First-principles data

WMgN2 [No. 186] / r2SCAN / density: 9.17 g/cm3 / cohesive energy per atom: 5.63 eV atom⁻¹
orthorhombic beryllium silicon nitride / r2SCAN / density: 3.24 g/cm3 / energy above the convex hull of competing phases: -145 meV atom⁻¹ / cohesive energy per atom: 5.90 eV atom⁻¹ [measured: density = 3.24 g/cm³ (298 K, X-ray)]
In3ScTl4S8 [No. 9] / r²SCAN+rVV10 / density: 5.53 g/cm3 / energy above the convex hull of competing phases: 81 meV atom⁻¹ / cohesive energy per atom: 3.74 eV atom⁻¹
ZrY2Ca2KSb2Te2Br [No. 129] / LDA / density: 5.20 g/cm3 / energy above the convex hull of competing phases: 50 meV atom⁻¹ / electronic DOS g(EF): 0.35 per eV per atom
KNaF2 [P63/mmc] / r²SCAN+rVV10 / density: 2.80 g/cm3 / energy above the convex hull of competing phases: 42 meV atom⁻¹ / cohesive energy per atom: 3.89 eV atom⁻¹
FeK8Sb7S16 [No. 5] / r²SCAN+rVV10 / density: 3.16 g/cm3 / energy above the convex hull of competing phases: 30 meV atom⁻¹ / cohesive energy per atom: 3.39 eV atom⁻¹
ZrHf2O5S [No. 14] / r²SCAN+rVV10 / density: 8.46 g/cm3 / energy above the convex hull of competing phases: 32 meV atom⁻¹ / cohesive energy per atom: 7.57 eV atom⁻¹
CdK2O2 [No. 60] / r2SCAN / density: 3.88 g/cm3 / energy above the convex hull of competing phases: -22 meV atom⁻¹ / cohesive energy per atom: 2.99 eV atom⁻¹
MnNiCa3O6 [No. 167] / r²SCAN+U / density: 4.34 g/cm3 / energy above the convex hull of competing phases: 2 meV atom⁻¹
Ga11Ni21Ba4 [No. 25] / r2SCAN / density: 7.37 g/cm3 / energy above the convex hull of competing phases: 71 meV atom⁻¹ / cohesive energy per atom: 4.07 eV atom⁻¹ / electronic DOS g(EF): 0.65 per eV per atom
SnO2 (tin dioxide) [No. 62] / r2SCAN / density: 6.34 g/cm3 / energy above the convex hull of competing phases: 100 meV atom⁻¹ / cohesive energy per atom: 4.75 eV atom⁻¹ [measured: SnO2 (P42/mnm): cohesive energy = 4.76 eV per atom (heats of formation); SnO2 (tetragonal, P42/mnm): density = 6.9 g/cm³]
WB2O6 [No. 18] / r²SCAN+U+rVV10 / density: 4.70 g/cm3 / energy above the convex hull of competing phases: 69 meV atom⁻¹
Pt4Ge3 [No. 220] / r2SCAN / density: 13.03 g/cm3 / cohesive energy per atom: 5.21 eV atom⁻¹ / electronic DOS g(EF): 0.243 per eV per atom
FeB-type zirconium monogermanide / r2SCAN / density: 7.23 g/cm3 / energy above the convex hull of competing phases: -27 meV atom⁻¹ / cohesive energy per atom: 5.66 eV atom⁻¹ / electronic DOS g(EF): 0.17 per eV per atom
CsLa2Ni4As4O2 [I4/mmm] / r2SCAN / density: 6.37 g/cm3 / energy above the convex hull of competing phases: 9 meV atom⁻¹ / cohesive energy per atom: 4.84 eV atom⁻¹ / electronic DOS g(EF): 0.41 per eV per atom
Cs2TeCl2F4 [No. 2] / r2SCAN / density: 3.58 g/cm3 / cohesive energy per atom: 3.37 eV atom⁻¹